DFT results

Calculations on monoclinic Nb<sub>12</sub>O<sub>29</sub> (001) with DFT (r2SCAN) yield a WF of 3.3 eV.
Calculations on ThCdAs<sub>2</sub> in P3m1 with r2SCAN+rVV10 yield a formation energy from the elements of -0.8 eV/atom.
With r2SCAN+U, we obtain for K3MoO5 in I4/mcm (remark: the magnetic order is undecided) a magnetization M of 0.1 μB/atom.
With DFT (r2SCAN), we obtain for Ta<sub>4</sub>RhPt<sub>7</sub> (10-1) in C2 a WF of 4.9 eV.
Calculations on the (100) surface of ZnIn2Te4 in I-4 with band alignment in G0W0 (on r2SCAN's bands) yield an ionization energy (G0W0) of 6.56 eV and an EA (G0W0, most stable surface) of 4.63 eV.
Calculations on Sn<sub>12</sub>Ge<sub>3</sub>IrO<sub>31</sub>F in Fmm2 with hybrid DFT (HSE06) yield a magnetization M of 0.0 μB/atom.
With DFT (r2SCAN), we obtain for Zr<sub>8</sub>N<sub>9</sub> (0001) in P6<sub>3</sub>/mmc a WF of 5.5 eV.
Calculations on TiWO<sub>2</sub>(PO<sub>4</sub>)<sub>2</sub> in P2<sub>1</sub> with r2SCAN+U yield a magnetization M of 0.0 μB/atom.
Calculations on LaRu<sub>2</sub>Si<sub>2</sub> in I4/mmm with r2SCAN with the RPA's correction yield a RPA-corrected average energy of a set of vacancies of 3.24 eV.
Calculations on YbPdInGa in Pnma with DFT (r2SCAN) yield a shear modulus of 33 GPa and a Young's modulus (Y) of 87 GPa.
Calculations on SrV<sub>11</sub>As<sub>8</sub>O<sub>35</sub> in P4 with r2SCAN+U (remark: the magnetic order is undecided) yield a magnetization M of 0.1 μB/atom.
Calculations on Ca<sub>2</sub>MgIr<sub>2</sub> in P4/mbm with DFT (r2SCAN) yield a formation energy from the elements of -0.3 eV/atom.
Calculations on TiRh<sub>3</sub>Ga<sub>2</sub> in P4/nmm with r2SCAN-L yield a mean atomic volume of 14 Å³/atom.
Calculations on the (110) surface of B2SO6 in P21/c with r2SCAN+rVV10 yield an E<sub>vac</sub> − E<sub>VBM</sub> of 8.7 eV.
When CaSi2B2O8 (Pnma) is measured, the bulk modulus is 113.6 GPa (danburite, single crystal, isothermal, K' fixed at 4, single-crystal X-ray diffraction). With DFT (r2SCAN), we obtain for danburite (CaSi<sub>2</sub>B<sub>2</sub>O<sub>8</sub>) a bulk elastic modulus of 111 GPa.
With DD-r2SCANH with spin-orbit coupling, we obtain for OsIrSiP<sub>7</sub> in P2<sub>1</sub> a calculated band gap E<sub>g</sub> of 1.9 eV.